Computed values

Formula	Symmetry	System	Theory	Remark	Result
MgZnSe2	P-6m2	+3% uniaxial strain along [0001], other dimensions held	PBEsol+D3(BJ)	-	energy relative to the unstrained structure 5.165 meV atom⁻¹; uniaxial tensile stress (negative in compression) 2.327 GPa
A15 CoV₃	-	+3% uniaxial strain parallel to [110]	r²SCAN	-	energy relative to the unstrained structure 9.313 meV atom⁻¹; uniaxial tensile stress (negative in compression) 8.057 GPa
tetragonal barium titanate	-	+1.2% uniaxial strain parallel to [110]	vdW-DF-C09	-	energy relative to the unstrained structure 1.660 meV atom⁻¹; uniaxial tensile stress (negative in compression) 3.314 GPa
In₃CuAg₁₂	P4/mmm, No. 123	+1.2% uniaxial strain parallel to [110]	r²SCAN	doubtful	energy relative to the unstrained structure 0.876 meV atom⁻¹